r2SCAN predicts that an O atom (bonded to 1 In, 1 Ga and 1 Zn at 1.80 to 2.02 Å) in InGaZnO₄ in a low-density amorphous state at 4.75 g/cm³ (no defects, quench #5) (remark: such values missed their lab check; a learned potential made the glass) has a ¹⁷O quadrupole coupling constant (C_Q) of 4.60 MHz and an asymmetry parameter η of the electric field gradient tensor of 0.63.